DFT results

## amorphous HfO2 surface bearing 6.7 OH groups per nm², reaction [C4H9S]* + Hf(NO3)4 → NO3* + [C4H9S]Hf(NO3)3 at a full inhibitor layer of butanethiol (bound by BuSH + OH* → C4H9S* + H2O; 3.3 per nm²), less one molecule per cell,, surface cell area 1.19 nm², p = 10 Pa
transition-state theory on rev-vdW-DF2//r²SCAN+rVV10 results
remark: not checked against measurements; no saddle was found; one patch of a glass that a learned potential made; the products lie above the transition state; with estimated vibrations
log10 of the net rate per site in s⁻¹, ignoring competing reactions (150 °C): -5.8
log10 of the net rate per site in s⁻¹, ignoring competing reactions (250 °C): -2.9
log10 of the net rate per site in s⁻¹, ignoring competing reactions (350 °C): -1.6

## bare Cu(100), HfCl4 adsorbed on a full inhibitor layer of butanethiol (bound by BuSH → C4H9S* + ½ H2; 5.9 per nm²), less one molecule per cell,, 1.01 nm² cell, gas at 10 Pa
transition-state theory on r²SCAN+rVV10 results
remark: not checked against measurements; the adsorbed precursor has a lower state, perhaps behind a barrier; the reference layer relaxed to a lower form; with estimated vibrations
log10 of the equilibrium fractional coverage by the intact molecule, ignoring reactions (250 °C): -9.2

## clean W(110) surface, reaction [C6H5N]H* + Hf(NMe2)4 → [C6H5N]Hf(NMe2)3* + HNMe2 (Hf(NMe2)4 = tetrakis(dimethylamido)hafnium) at a full inhibitor layer of aniline (bound by aniline → C6H6N* + ½ H2; 2.7 per nm²), less one molecule per cell,, 1.48 nm² supercell
optB88-vdW//r²SCAN+rVV10 results
remark: not checked against measurements; its electronic state is in doubt
transition-state energy (relative to the separated reactants): -0.54 eV
activation barrier (from the adsorbed state): 0.63 eV

## amorphous SiO2 surface bearing 4.1 OH groups per nm², reaction O-[C3H9Si]* + TiI4 → O-TiI3* + [C3H9Si]I at a full inhibitor layer of (dimethylamino)trimethylsilane (bound by SiMe3(NMe2) + H* → SiC3H9* + C2H7N; 2.8 per nm²), less one molecule per cell,, surface cell area 1.45 nm², p = 10 Pa
transition-state theory on optB88-vdW//r²SCAN+rVV10 results
remark: not checked against measurements; one patch of a glass that a learned potential made; the slab has a lower form; with estimated vibrations
log10 of the net rate per site in s⁻¹, ignoring competing reactions (250 °C): -14.7
log10 of the net rate per site in s⁻¹, ignoring competing reactions (400 °C): -11.6
log10 of the net rate per site in s⁻¹, ignoring competing reactions (550 °C): -9.6

## TiN (100), bare, reaction [C5H8O2]H* + RuO4 → [C5H8O2]ORuO2(OH)* at a full inhibitor layer of pivalic acid (bound by tBuCOOH → C5H9O2* + ½ H2; 3.9 per nm²), surface cell area 1.78 nm², p = 10 Pa
transition-state theory on optB88-vdW//r²SCAN+rVV10 results
remark: not checked against measurements; an unconfirmed saddle; each molecule is taken to wait as the bound ion; its electronic state is in doubt; the adsorbed precursor is ionized, so this holds only at about one per cell; the reference layer relaxed to a lower form; with estimated vibrations
log10 of the rate constant of the reaction from the adsorbed state in s⁻¹ (250 °C): -3.7

## clean Ru(0001) surface, reaction Ru(tmm)(CO)3 → C7H5O3Ru* + H* (by C-H scission; Ru(tmm)(CO)3 = tricarbonyl(trimethylenemethane)ruthenium) at a full inhibitor layer of acetone (bound by acetone → C3H5O* + ½ H2; 4.4 per nm²), less one molecule per cell,, surface cell area 1.57 nm², p = 10 Pa
transition-state theory on r²SCAN+rVV10 results
remark: not checked against measurements; a lower path may exist; an unconfirmed saddle; no path to this product was searched; the inhibitors move aside, over an unknown barrier; with estimated vibrations
log10 of the net rate per site in s⁻¹, ignoring competing reactions (150 °C): -0.8
log10 of the net rate per site in s⁻¹, ignoring competing reactions (250 °C): -0.9
log10 of the net rate per site in s⁻¹, ignoring competing reactions (350 °C): -0.9

## Si(110), with one H on each top Si atom, reaction Ge2H6 → GeH2(GeH3)* + H* (opening one of the surface's Si-Si bonds), 1.25 nm² cell
HSE06-D3(BJ)//r²SCAN+rVV10 results
remark: not checked against measurements; other bonds change too
reaction energy (from the separated reactants to the adsorbed products): 0.42 eV

## amorphous Al2O3 surface bearing 7.2 OH groups per nm², MoCl5 adsorbed on a full inhibitor layer of phenylphosphonic acid (bound by PhPO3H2 + OH* → PC6H6O3* + H2O; 3.6 per nm²), less one molecule per cell,, 1.11 nm² supercell
transition-state theory on rev-vdW-DF2//r²SCAN+rVV10 results
remark: not checked against measurements; one patch of a glass that a learned potential made; the reference layer relaxed to a lower form; the slab has a lower form; with estimated vibrations
Arrhenius activation energy of molecular desorption (400 °C): 0.85 eV
log10 of the rate constant of molecular desorption in s⁻¹ (250 °C): 11.0
log10 of the rate constant of molecular desorption in s⁻¹ (400 °C): 12.9

## pristine cubic TaN(100), distorted, reaction HfCp(OMe)3 → C8H13HfO3* + H* (by C-H scission, on the surface's metal atoms; HfCp(OMe)3 = (cyclopentadienyl)trimethoxohafnium), surface cell area 1.54 nm², p = 10 Pa
transition-state theory on optB88-vdW//r²SCAN+rVV10 results
remark: r2SCAN+rVV10 missed its lab check on sticking probabilities; a structure isn't fully relaxed; its electronic state is in doubt; the ideal slab's distortion is peculiar to this cell; with estimated vibrations
Arrhenius activation energy of the reaction from the adsorbed state (250 °C): 1.30 eV
log10 of the rate constant of the reaction from the adsorbed state in s⁻¹ (250 °C): 0.3
log10 of the reverse rate constant in s⁻¹ (250 °C): -1.3
log10 of the reaction probability per collision (250 °C): 0.0

## amorphous Si3N4 surface with 4.3 F atoms and 4.3 NH groups per nm², reaction N-H* + Mo(PhEt)2 → N-Mo(PhEt)(PhEt·H)* (Mo(PhEt)2 = bis(ethylbenzene)molybdenum), 1.16 nm² supercell
optB88-vdW//r²SCAN+rVV10 results
remark: r2SCAN+rVV10 missed its lab check on barriers; a lower path may exist; crowded by its periodic images; its edge-sharing tetrahedra may be unusually reactive; one patch of a glass that a learned potential made; the slab has a lower form
activation barrier (from the adsorbed state): 2.08 eV

## clean Mo(110) surface, reaction 2 SiC4H11O3* → Si2C4H13O6* + C4H9* at a full inhibitor layer of butyltrihydroxysilane (bound by Si(nBu)(OH)3 → SiC4H11O3* + ½ H2; 5.2 per nm²), 1.54 nm² supercell
RPBE//r²SCAN+rVV10 results
remark: r2SCAN+rVV10 missed its lab check on layers' densities and losses; the products may lie far above their lowest places
reaction energy (to the adsorbed products): 2.08 eV

## wurtzite CoO(0001) with 5.7 bridging OH per nm² (a model of cobalt's native oxide), carrying the product of Ru(dmbd)(CO)3 → Ru(dmbd)(CO)2* + CO, reaction Ru(dmbd)(CO)2* + H2 → RuH(CO)2(dmbd·H)*, surface cell area 1.40 nm², p = 10 Pa
transition-state theory on rev-vdW-DF2//r²SCAN+rVV10 results
remark: not checked against measurements; the product can fall back, so it assumes a further step that takes 1 s; this method nearly closes the oxide's gap
log10 of the net rate per site in s⁻¹, ignoring competing reactions (150 °C): -14.5
log10 of the net rate per site in s⁻¹, ignoring competing reactions (250 °C): -11.3
log10 of the net rate per site in s⁻¹, ignoring competing reactions (350 °C): -9.4
log10 of the net rate per site in s⁻¹, ignoring competing reactions (450 °C): -9.2